Calculated properties

Task: estimate the r2SCAN+rVV10 result for the band of the symmetric C-H stretch of CH3 bonded to N (6 modes per cell) at the reacting site before the step O-Mo(NMe2)3* → O-MoH(NMe2)2* + MeN=CH2 (earlier: Mo(NMe2)4 binds at O-H and loses NMe2 as HNMe2) on hydroxylated (101) face of α-cristobalite SiO2 with 4.9 OH nm⁻² present as single silanols (slab model with a cell area of 1.6 nm²) (remark: not checked against measurements).
Answer: infrared intensity per cell for polarization perpendicular to the surface 270 km/mol